DFT results

Mo3Se8W (#44) (-0.8% equibiaxial strain in (010)) was studied in GFN1-xTB (tight binding), where its hole effective mass (harmonic mean over directions) equals 1.333 m_0.